Calculated properties

According to PBE (216 sites), ClV (q = +1) with a side-site Sn and a back-site Sn in zinc-blende SiC under applied strain components of 0%, +2% and −2% has a D value of 850.9 MHz, an a_iso(¹³C) at C1 of 91.6 MHz and a b(¹³C) at C1 of 18.7 MHz.